Task: estimate the r²SCAN with HSE06 band edges result for the Ca–3C-SiC(110) interface (remark: this method failed its lab check).
Answer: electron barrier 0.62 eV and hole barrier 1.60 eV